DFT results

| compound | symmetry | system | functional | computed direct band gap [eV] | experimental value |
|---|---|---|---|---|---|
| In2GaAlN4 | #111 | - | B3LYP | 2.304 | - |
| ZnSe | F-43m | on the lattice of ZnS | GW (G₀W₀@PBE) | 3.131 | unstrained ZnSe (wurtzite, P63mc): band gap = 2.8 eV (300 K, direct) |